Simulation summary

Task: estimate the r2SCAN result for alpha-Ca3Al2N4.
Answer: aluminum 3p occupation number per atom 1.0, mean energy of the filled aluminum 3p states measured from the valence band edge -2.76 eV, nitrogen 2p occupation number per atom 4.7 and mean energy of the filled nitrogen 2p states measured from the valence band edge -1.61 eV

Q: What does r2SCAN give for La3Ni2Cu4 (C2/m, No. 12)?
A: The DOS at the Fermi level is 0.75 per eV per atom.

Q: What does r2SCAN give for PdPt3 (Cmmm, No. 65)?
A: The lightness in the CIE L*a*b* color space is 90, the a* value is 0.00, the CIELAB b* is 4 and the C* value in CIELAB color space is 4.

Task: estimate the r2SCAN result for CaCu4Zn4 (I4/m, No. 87).
Answer: optical absorption per unit volume of a small spherical particle in water between 400 and 700 nm 30 μm²/μm³ and optical absorption per unit volume of a small spherical particle in water between 700 and 1350 nm 2.5 μm²/μm³

Task: estimate the r2SCAN+U result for Cu2FeAsO6 (P1, No. 1).
Answer: band gap pressure coefficient -7.8 meV/GPa, computed slope of Eg versus the natural logarithm of volume 1.34 eV, computed change in the smallest direct energy gap per unit volumetric strain 1.05 eV, fractional change in magnetic moment per fractional change in volume 0.05 and B 171 GPa

Task: estimate the r2SCAN result for Ni3RhIr2 (Fddd, No. 70).
Answer: Ni-3d N(EF) per eV per Ni atom 1.10, Rh-4d N(EF) per eV per Rh atom 1.18 and Ir-5d N(EF) per eV per Ir atom 1.01

In the lab, Ba3BP3O12 (Ibca) shows a density of 4.17 g/cm³ (orthorhombic, calculated from X-ray cell).
Q: What does r2SCAN give for Ba3BP3O12 (Ibca, No. 73)?
A: The convex hull distance ΔE_hull is 3 meV/atom, the cohesion energy is 5.94 eV atom⁻¹ and the ρ_calc is 4.15 g/cm3.

Task: estimate the r2SCAN result for antimony-121 Mössbauer spectra of Y2NiSb (Amm2, No. 38).
Answer: chemical isomer shift of antimony with respect to InSb 2.00 mm/s, antimony nuclear quadrupole coupling e²Qq 2.80 mm/s, EFG tensor eigenvalue Vzz for Sb -6.39 ×10²¹ V/m² and EFG asymmetry (Sb) 0.28

Task: estimate the r2SCAN+rVV10 result for Rb3TlNp2Se6 (C2/m, No. 12).
Answer: EFG tensor eigenvalue Vzz for Tl 10.8 ×10²¹ V/m² and EFG asymmetry (Tl) 0.42

Task: estimate the r2SCAN result for TiCo6As4 (P-6m2, No. 187).
Answer: average Bader volume of Ti 10.8 Å3, average Bader volume of Co 10.9 Å3 and average Bader volume of As 15.6 Å3

Task: estimate the HSE06 result for Rb5AsSe4Cl2 (Amm2).
Answer: computed Eg (direct) 2.35 eV and computed SOC-corrected band gap 2.34 eV

Task: estimate the HSE06 result for NdTbBr5 (P21/m) (remark: 4f levels left out).
Answer: computed Eg (direct) 1.09 eV